First-principles data

Within r²SCAN, Y$_2$Pt$_4$Zn$_3$Ga (P$\bar{4}$m2) is found to have a width of the hyperbolic frequency range of 0.00 eV and an interband ε$_2$ averaged over 800–2500 nm of 40.
Within r²SCAN, La$_2$Pd$_4$GaSi$_3$ (P$\bar{4}$m2) is found to have a width of the hyperbolic frequency range of 0.00 eV and an interband ε$_2$ averaged over 800–2500 nm of 35.
Lu2BiO2 (I4/mmm) was studied in r²SCAN, where its width of the hyperbolic frequency range equals 1.98 eV and its interband ε$_2$ averaged over 800–2500 nm equals 3.3.
Within r²SCAN, Li$_2$Sb (P$\bar{6}$2c) is found to have a width of the hyperbolic frequency range of 0.33 eV and an interband ε$_2$ averaged over 800–2500 nm of 12.
Within r²SCAN, ScZr$_2$Cu (Immm) is found to have a width of the hyperbolic frequency range of 0.00 eV and an interband ε$_2$ averaged over 800–2500 nm of 38.
Sc$_5$NS$_4$ (I4/m) was studied in r²SCAN, where its width of the hyperbolic frequency range equals 0.00 eV and its interband ε$_2$ averaged over 800–2500 nm equals 17.
Within r²SCAN, BaSrPdO$_4$ (I4mm) is found to have a width of the hyperbolic frequency range of 0.14 eV and an interband ε$_2$ averaged over 800–2500 nm of 7.3.
Within r²SCAN, TiNi$_6$Cu (P4/mmm) is found to have a width of the hyperbolic frequency range of 0.00 eV and an interband ε$_2$ averaged over 800–2500 nm of 53.